Computed values

CaMgSi<sub>2</sub>O<sub>6</sub> (amorphous), one H2 molecule / rev-vdW-DF2 on r2SCAN+rVV10 geometries (remark: not checked against measurements; a learned potential made the glass; in some cells a lower path may be missing, or one of the path's saddles is unconfirmed, so the barrier may be too low) / median permeation barrier over 5 cells (highest point on the lowest-barrier path through the glass, relative to the free gas): 1.05 eV / median of E<sub>TS</sub> − E<sub>min</sub> for diffusion over 5 cells (TS: highest point of the easiest path through the glass, min: lowest-energy site): 1.09 eV
Ga<sub>2</sub>O<sub>3</sub> (amorphous), one N2 molecule, at one cell's bottleneck, in a ring of 6 Ga and 6 O atoms, centred 1.78 Å from the nearest atom of the undisturbed glass, closest contact N to O 2.30 Å / PBE0-D3(BJ) on r2SCAN+rVV10 geometries (remark: not checked against measurements; a learned potential made the glass; bonds of the glass change; for the intact gas, which may also react with the glass; one of the path's saddles is unconfirmed, so the barrier may be too low; a lower path may be missing) / E<sub>TS</sub> − E<sub>gas</sub> for permeation (TS: highest point of the easiest path through the glass, gas: free-gas reference state): 4.47 eV / E<sub>TS</sub> − E<sub>min</sub> for diffusion (TS: highest point of the easiest path through the glass, min: lowest-energy site): 4.22 eV
TiSi<sub>2</sub>O<sub>6</sub> (amorphous), one Kr atom, at one cell's bottleneck, in a ring of 3 Ti, 4 Si and 7 O atoms, centred 2.19 Å from the nearest atom of the undisturbed glass, closest contact Kr to O 2.66 Å / r2SCAN on r2SCAN+rVV10 geometries (remark: not checked against measurements; a learned potential made the glass) / E<sub>TS</sub> − E<sub>gas</sub> for permeation (TS: highest point of the easiest path through the glass, gas: free-gas reference state): 2.37 eV
LaAlO<sub>3</sub> (amorphous), one Ne atom, at one cell's bottleneck, in a ring of 2 Al, 2 La and 4 O atoms, centred 1.15 Å from the nearest atom of the undisturbed glass, closest contact Ne to O 2.33 Å / rev-vdW-DF2 on r2SCAN+rVV10 geometries (remark: not checked against measurements; a learned potential made the glass; bonds of the glass change; the top is approximate, as no saddle converged) / E<sub>TS</sub> − E<sub>gas</sub> for permeation (TS: highest point of the easiest path through the glass, gas: free-gas reference state): 1.94 eV / E<sub>TS</sub> − E<sub>min</sub> for diffusion (TS: highest point of the easiest path through the glass, min: lowest-energy site): 1.39 eV
As<sub>2</sub>Se<sub>3</sub> (amorphous), one CO2 molecule, at one cell's bottleneck, in a ring of 9 As and 8 Se atoms, centred 2.72 Å from the nearest atom of the undisturbed glass, closest contact O to As 2.80 Å / r2SCAN+rVV10 (remark: not checked against measurements; a learned potential made the glass; a lower path may be missing) / E<sub>TS</sub> − E<sub>gas</sub> for permeation (TS: highest point of the easiest path through the glass, gas: free-gas reference state): 0.77 eV / E<sub>TS</sub> − E<sub>min</sub> for diffusion (TS: highest point of the easiest path through the glass, min: lowest-energy site): 1.22 eV / zero-point vibrational energy correction to the permeation barrier height: 0.02 eV
amorphous SiOₓ with x = 1.5 (modelled as Si44O66), one He atom, at one cell's bottleneck, in a ring of 8 Si and 7 O atoms, centred 1.93 Å from the nearest atom of the undisturbed glass, closest contact He to O 2.25 Å / rev-vdW-DF2 on r2SCAN+rVV10 geometries (remark: not checked against measurements; the glass is a bond-switching model) / E<sub>TS</sub> − E<sub>gas</sub> for permeation (TS: highest point of the easiest path through the glass, gas: free-gas reference state): 0.55 eV / E<sub>TS</sub> − E<sub>min</sub> for diffusion (TS: highest point of the easiest path through the glass, min: lowest-energy site): 0.59 eV
amorphous MgAl2O4, one He atom, at one cell's bottleneck, in a ring of 2 Al, 2 Mg and 4 O atoms, centred 1.87 Å from the nearest atom of the undisturbed glass, closest contact He to Al 2.05 Å / r2SCAN on r2SCAN+rVV10 geometries (remark: not checked against measurements; a learned potential made the glass) / E<sub>TS</sub> − E<sub>gas</sub> for permeation (TS: highest point of the easiest path through the glass, gas: free-gas reference state): 1.29 eV / E<sub>TS</sub> − E<sub>min</sub> for diffusion (TS: highest point of the easiest path through the glass, min: lowest-energy site): 1.18 eV
Nb<sub>2</sub>O<sub>5</sub> (amorphous), one Kr atom, at one cell's bottleneck, centred 1.54 Å from the nearest atom of the undisturbed glass, closest contact Kr to O 2.62 Å / rev-vdW-DF2 on r2SCAN+rVV10 geometries (remark: not checked against measurements; a learned potential made the glass; bonds of the glass change; the gas only turns or shifts at the saddle) / E<sub>TS</sub> − E<sub>gas</sub> for permeation (TS: highest point of the easiest path through the glass, gas: free-gas reference state): 2.64 eV / E<sub>TS</sub> − E<sub>min</sub> for diffusion (TS: highest point of the easiest path through the glass, min: lowest-energy site): 2.66 eV
Ta<sub>3</sub>N<sub>5</sub> (amorphous), one H2 molecule / PBE0-D3(BJ) on r2SCAN+rVV10 geometries (remark: not checked against measurements; a learned potential made the glass; for the intact gas, which may also react with the glass; may be too low, as a cell with no path isn't counted) / median permeation barrier over 2 cells (highest point on the lowest-barrier path through the glass, relative to the free gas): 1.53 eV / median of E<sub>TS</sub> − E<sub>min</sub> for diffusion over 2 cells (TS: highest point of the easiest path through the glass, min: lowest-energy site): 1.63 eV
hydrogenated amorphous SiCN with 21 atomic percent hydrogen (simulated as Si<sub>46</sub>N<sub>32</sub>C<sub>26</sub>H<sub>28</sub>), one H2O molecule, at one cell's bottleneck, in a ring of 8 Si, 4 C and 4 N atoms, centred 1.68 Å from the nearest atom of the undisturbed glass, closest contact H to N 1.52 Å / PBE0-D3(BJ) on r2SCAN+rVV10 geometries (remark: not checked against measurements; the glass is a bond-switching model; for the intact gas, which may also react with the glass) / E<sub>TS</sub> − E<sub>gas</sub> for permeation (TS: highest point of the easiest path through the glass, gas: free-gas reference state): 0.56 eV / E<sub>TS</sub> − E<sub>min</sub> for diffusion (TS: highest point of the easiest path through the glass, min: lowest-energy site): 1.25 eV
Ta<sub>2</sub>O<sub>5</sub> (amorphous), one triplet O2 molecule, at one cell's bottleneck, in a ring of 6 Ta and 6 O atoms, centred 1.67 Å from the nearest atom of the undisturbed glass, closest contact O to O 2.32 Å / PBE0-D3(BJ) on r2SCAN+rVV10 geometries (remark: not checked against measurements; a learned potential made the glass; bonds of the glass change; the search can miss sites where the gas takes an electron or reacts) / E<sub>TS</sub> − E<sub>gas</sub> for permeation (TS: highest point of the easiest path through the glass, gas: free-gas reference state): 2.43 eV / E<sub>TS</sub> − E<sub>min</sub> for diffusion (TS: highest point of the easiest path through the glass, min: lowest-energy site): 2.23 eV
GeS<sub>2</sub> (amorphous), one CO2 molecule / PBE0-D3(BJ) on r2SCAN+rVV10 geometries (remark: not checked against measurements; a learned potential made the glass; in some cells the barrier is only a lower bound for its path) / median permeation barrier over 5 cells (highest point on the lowest-barrier path through the glass, relative to the free gas): 0.25 eV